Calculated properties

a single Cu adatom on Ta(110) with Mg in a quarter of its top layer
functional: r2SCAN+rVV10
remark: not checked against measurements; the added element's arrangement is assumed
energy barrier for the exchange mechanism with a surface atom: 1.005 eV

adsorbed W monomer on Au(111) stretched biaxially by 1.5%
functional: r2SCAN+rVV10
remark: not checked against measurements; the adatom is metastable, as it's lower once it enters or rearranges the surface; a lower route may have been missed
energy barrier for the exchange mechanism with a surface atom: 0.229 eV

one adsorbed W atom on an Al(111) substrate
functional: RPBE
remark: the same calculation in r2SCAN+rVV10 missed its lab check on barriers; functionals disagree on its spin
energy barrier for the exchange mechanism with a surface atom: 0.090 eV